Simulation summary

Rh4YSi6 (I-42m) was studied in HSE06 hybrid DFT, where its near-Fermi-level density of states (DOS, window half-width ≈ 0.4 eV) equals 0.232 states/eV per atom.

Within DFT (PBEsol), InMn5 (Cmmm) (-1% uniaxial strain along [010]) is found to have a near-Fermi-level density of states (DOS, window half-width ≈ 0.2 eV) of 0.993 states/eV per atom, a spin polarization near the Fermi level of 2.09 %, a maximum site-projected spin moment of 3.077 μB, a strain energy per atom of 0.527 meV per atom and a uniaxial stress σ (positive in tension) of -1.364 GPa.

Cr3Rh4 (I4/mmm) (+1.5% biaxial strain in the (001) plane) was studied in r2SCAN meta-GGA, where its unit cell dimension a equals 2.678 angstrom, its c-axis length equals 25.38 angstrom, its density ρ equals 10.36 g/cc, its mean distance to the closest neighbouring atom equals 2.540 angstrom, its shortest Rh–X distance (X in the first shell) equals 2.533 angstrom and its largest Rh–ligand distance in the first coordination shell equals 2.803 angstrom.

When unstrained Sc2S3 (Fddd) is measured, the band gap is 2.8 eV. Within DFT-LDA, Sc2S3 (scandium(III) sulfide) (Fddd) (+1.2% biaxial strain in the (001) plane) is found to have a theoretical band gap of 0.88 eV.